Computed values

crystal & symmetry & functional & remark & result \\
\hline
LaCu2HgSi & I4mm & hybrid DFT (HSE06) & - & lowest q = 0 optical phonon frequency ν_opt (minus sign if imaginary) 52.00 cm^-1 \\
Li2K2SeTe & P4mm & PET-MAD-S 1.6 (machine-learned potential) & - & G_VRH 14.68 GPa; Young's modulus (Voigt–Reuss–Hill average) 36.38 GPa; elastic constant C11 49.39 GPa; elastic constant C12 6.42 GPa; elastic constant C13 15.89 GPa; elastic constant C33 34.73 GPa \\
ordered ZnSe0.25Te0.75 & R3m & PET-OMat-S (machine-learned potential) & without LO-TO splitting & highest Γ-point phonon frequency 208 cm^-1 \\
NiAg2Zn3 & P4/mmm & DFT (PBEsol) & - & average DOS within approximately ±0.2 eV of the Fermi level 0.378 states/eV per atom; ωp ∥ c 7.469 eV; ρ0λ averaged over transport directions 8.125 10⁻¹⁶ Ω m²; ρλ perpendicular to the c-axis 7.526 10⁻¹⁶ Ω m²; out-of-plane (c-axis) ρλ product 9.661 10⁻¹⁶ Ω m² \\
LaPdSn & P-62m & DFT (PBEsol) & - & average DOS within approximately ±0.2 eV of the Fermi level 0.296 states/eV per atom \\
SrMgSi & Pnma & PET-OMAD-S (machine-learned potential) & - & cell volume per atom 24.7 A^3/atom \\
ZrBa6Se5O3 & Fmm2 & MACE-MPA-0 (machine-learned potential) & - & lowest q = 0 optical phonon frequency ν_opt (minus sign if imaginary) -74.56 cm^-1 \\
AlAg2Pd2 & I4/mmm & PET-OMat-S (machine-learned potential) & - & cell volume per atom 16.0 A^3/atom \\